When Au₂CoCuPd₂ (Pm) (+2% (001) biaxial strain) is calculated with DFT (PBE) (remark: doubtful), the density of states within about 0.2 eV of the Fermi level is 0.872 states/eV per atom. We ran optB86b-vdW on IrNiSi₄ (R-3m) and found that its density of states within about 0.2 eV of the Fermi level is 0.223 states/eV per atom. We ran DFT (PBEsol) on N₃NbTi₂ (P-3m1) (+1.6% (0001) biaxial strain) and found that its density of states within about 0.2 eV of the Fermi level is 0.440 states/eV per atom, its energy relative to the unstrained cell is 7.832 meV/atom and its mean in-plane stress, positive in tension is 8.031 GPa. We ran DFT (PBE) on CoNiGeSi (Pmn21) (-2.25% uniaxial strain along [100], other dimensions held) and found that its density of states within about 0.2 eV of the Fermi level is 0.370 states/eV per atom. We ran r²SCAN+D3(BJ) on 1T-platinum diselenide (P-3m1) (remark: doubtful: it relaxed to a cell whose proportions differ from the given one's by over 8%) and found that its density of states within about 0.2 eV of the Fermi level is 0.112 states/eV per atom. When CdMn₂Ni (P4/mmm) is calculated with vdW-DF2, the density of states within about 0.2 eV of the Fermi level is 0.770 states/eV per atom, the mean Fermi velocity is 3.542 10⁵ m/s, the spin polarisation near the Fermi level is -52.38 % and the largest spin moment on one atom is 3.614 μB. When CdPt3 (Pm-3m) is calculated with AM05, the density of states within about 0.2 eV of the Fermi level is 0.886 states/eV per atom and the mean Fermi velocity is 4.451 10⁵ m/s. We ran DFT (PBE) on sodium disulfide (P6₃/mmc) and found that its density of states within about 0.2 eV of the Fermi level is 2.031 states/eV per atom, its mean Fermi velocity is 1.236 10⁵ m/s and its energy relative to the P-62m structure is 590.7 meV/atom. We ran LDA+SOC on S₂Se₂SnW (P-6m2) and found that its density of states within about 0.2 eV of the Fermi level is 0.302 states/eV per atom. We ran DFT (PBEsol) on Ni6GaAl (P4/mmm) and found that its density of states within about 0.2 eV of the Fermi level is 0.911 states/eV per atom, its spin polarisation near the Fermi level is -40.42 % and its largest spin moment on one atom is 0.249 μB. We ran rev-vdW-DF2 on PbMoSe4 (P3m1) (on the lattice of SnMoSe4) and found that its density of states within about 0.2 eV of the Fermi level is 0.736 states/eV per atom. We ran DFT (PBEsol) on CuPt₃ (Pmmm) (under 2.5 GPa pressure) and found that its density of states within about 0.2 eV of the Fermi level is 1.381 states/eV per atom. We ran revTPSS on Ag3In4 (I4/mmm) and found that its density of states within about 0.2 eV of the Fermi level is 0.348 states/eV per atom. When ordered Hf₀.₅Zr₀.₅W₀.₅Mo₁.₅ (R3m) is calculated with DFT (r2SCAN), the density of states within about 0.2 eV of the Fermi level is 0.471 states/eV per atom. We ran DFT (PBEsol) on C₃NiP₄ (I-42m) and found that its density of states within about 0.2 eV of the Fermi level is 0.044 states/eV per atom. When ordered Sn₀.₂₅Ge₀.₂₅Si₀.₅P (I-4) is calculated with DFT-LDA, the density of states within about 0.2 eV of the Fermi level is 0.354 states/eV per atom.